DFT results

BaPdSe₃Zr (space group Cmcm, orthorhombic) was studied in optB86b-vdW, where its E_form equals -1.4 eV atom⁻¹.

Al₅Pd₂Pt₈Sc₅ (space group I4/m, tetragonal) was studied in PBE, where its G equals 21.3 GPa and its tensile modulus equals 61 GPa.

Ba2As (space group P-3m1) was studied in r²SCAN+rVV10, where its E_form equals -1.1 eV atom⁻¹.

Cu₃S₅ (space group P2/m, monoclinic) was studied in the learned potential PET-MAD, at its own relaxed structure and not DFT's, where its MLIP-relaxed volume equals 17.57 Å3/atom, its ML-potential energy of formation for structures optimised with the same potential equals -0.119 eV atom⁻¹ and its MLIP energy above competing phases (MLIP-relaxed structures) equals 86 meV atom⁻¹.

Within r2SCAN, LuNiP (space group P63/mmc) is found to have a G of 68 GPa and a tensile modulus of 176 GPa.

Within r2SCAN, AuC₂FeN₂ (space group R3m, rhombohedral) is found to have an E_form of 0.4 eV atom⁻¹.

AcLuO₆W (space group P6₃22, hexagonal) was studied in r2SCAN, where its E_form equals -3.2 eV atom⁻¹.

Within r2SCAN, O₄Pb₂Te (space group C2/m, monoclinic) is found to have a clamped-ion permittivity ε∞ computed with the r2SCAN functional of 4.49.

NaBaH3 (space group Imma) was studied in r2SCAN, where its bulk modulus K equals 23 GPa.

Within HSE06, F₆PRb (space group R-3, rhombohedral) is found to have a computed energy band gap of 10.0 eV.

Within HSE06, Ag₄ClO₄V (space group P4/nmm, tetragonal) is found to have a computed energy band gap of 1.6 eV.

Within r2SCAN, Ba₃NaO₉Ru₂ (space group P6₃/mmc, hexagonal) is found to have a crystallographic density Dx of 6.00 g/cc, a decomposition energy (negative if stable) of -11 meV atom⁻¹, an E_coh of 5.14 eV atom⁻¹ and a DOS(EF) of 0.31 per eV per atom.

MgZrN2 (space group I41/amd) was studied in PBEsol, where its crystallographic density Dx equals 5.28 g/cc.

BrFrI (space group I4/mmm, tetragonal) was studied in r2SCAN, where its total magnetic moment per atom equals 0.0 μB per atom.

Bi2S11 (space group Pmn21) was studied in DD-r²SCANH with spin-orbit coupling, where its minimum direct energy gap less the fundamental gap with the dielectric-dependent hybrid DD-r²SCANH equals 0.20 eV.

Within r²SCAN+rVV10, Cl₆FeHf (space group P-31c, trigonal) is found to have a total magnetic moment per atom of 0.0 μB per atom.

CoFeSi₂W₂ (space group Ama2, orthorhombic) (spin-restricted) was studied in r2SCAN, where its E_form equals -0.3 eV atom⁻¹.

Within PBE, K2AgSb (space group Cmcm) is found to have a total magnetic moment per atom of 0.0 μB per atom.

CoFeS₂ (space group I-42d, tetragonal) was studied in r2SCAN, where its E_form equals -0.5 eV atom⁻¹.

Within r2SCAN, As₄CuMo₄ (space group I4/m, tetragonal) is found to have an atomic volume of 17 Å3/atom.

Within HSE06, AgBaFS (space group P4/nmm, tetragonal) is found to have a computed energy band gap of 2.5 eV.

Within PBE, F₆NiPt (space group Fdd2, orthorhombic) is found to have a total magnetic moment per atom of 0.2 μB per atom. In the lab, F6NiPt (LiSbF6 type, R-3) shows a saturation moment per atom of 0.136 μB (4.2 K, magnetization vs 1/H).

FO₂Os (space group C2/c, monoclinic) was studied in r²SCAN+rVV10, where its crystallographic density Dx equals 7.91 g/cc, its E_coh equals 5.07 eV atom⁻¹ and its DOS(EF) equals 0.411 per eV per atom.

BeCuGeLi (space group F-43m, cubic) was studied in r2SCAN, where its computed energy band gap equals 0.0 eV.

LiB2F7 (space group C2/m) was studied in HSE06, where its computed smallest valence-to-conduction band separation at the same k-point equals 11.04 eV.

FNi₂O₄P (space group I4₁/amd, tetragonal) was studied in r²SCAN+U, where its maximum local magnetic moment equals 1.73 Bohr magnetons, its volume magnetization μ0M equals 0.00 T and its E(lowest non-FM order) − E(FM) equals -10 meV per magnetic atom.

MnN (space group P6₃mc, hexagonal) was studied in r2SCAN, where its maximum local magnetic moment equals 3.00 Bohr magnetons, its volume magnetization μ0M equals 0.00 T and its unsigned degree of spin polarisation at EF equals 0.0 %. Experimentally, MnN (θ, tetragonally distorted rocksalt, I4/mmm) has an ordered moment of 3.3 μB (for Mn, 298 K, neutron powder diffraction).

cubic CsK₂Sb was studied in HSE06, where its computed energy band gap equals 1.8 eV. Measurements on it find a band gap of 1.0 eV (cubic, p-type photocathode).

Within PBE, C₂MoV (space group P6₃/mmc, hexagonal) is found to have a bulk modulus K of 319 GPa.

Hf₄Os₃Si (space group Im-3m, cubic) was studied in r2SCAN, where its atomic volume equals 17 Å3/atom.

L21 Co₂GaNb (j: 0.44, double counting: fixed, kelvin: 600) was studied in PBEsol+DMFT at 600 K with J = 0.44 eV and a fixed double counting, paramagnetic, where its DMFT bandgap Eg in the PM phase equals 0.0 eV, its m*/m_DFT from DMFT equals 1.6, its Sommerfeld parameter γ per f.u. in dynamical mean-field theory (DMFT) equals 20.9 mJ/(mol K²), its maximum persistent local magnetic moment along one axis in the paramagnetic state (DMFT) equals 0.4 Bohr magnetons and its largest instantaneous local magnetic moment along one axis from DMFT equals 1.68 Bohr magnetons.

PtIrO4 (space group I41md) was studied in r2SCAN, where its E_form equals -0.8 eV atom⁻¹.